Task: estimate the SevenNet-0 (machine-learned potential) result for monoclinic In2AlGaO6 [Cm].
Answer: V/N 12.3 Å^3/atom

Task: estimate the PET-OMAD-S (machine-learned potential) result for orthorhombic In2BAs3 [Imm2].
Answer: heat of formation 0.02 eV/atom

Task: estimate the DFT-r2SCAN result for a (010) surface slab of Zr3RuW2Si3 (~12 Å thick ({10-10} of the parent hexagonal lattice), outermost Si replaced by C).
Answer: electron work function 3.53 eV

Q: What does DFT (LDA) give for C substituting for Ge (site 3 of 6) in SiGe [P3m1] (1 in 18)?
A: The lattice parameter a is 3.834 angstrom, the cell parameter along the c axis is 18.99 angstrom, the mean dopant–neighbour distance over the 4 closest atoms is 1.976 angstrom and the per-atom volume change ΔV/V0 is -3.627 %.